Compound, Space group, System, Method, Remark, Result
Al₇BN₈, Cm, "Ag atom occupying an Al lattice site, atomically ordered alloy, substitution at the 4b Wyckoff site, 4 neighbouring N atoms, average site–N distance 1.90 Å", r²SCAN, this charge state isn't settled, "Q_Bader(Ag), q = +1 0.70 e; Q_Bader(Ag), q = 0 0.63 e"
magnesium aluminum oxide spinel, -, Ag atom occupying a Mg lattice site, r²SCAN, this charge state isn't settled, "Q_Bader(Ag), q = +1 1.12 e"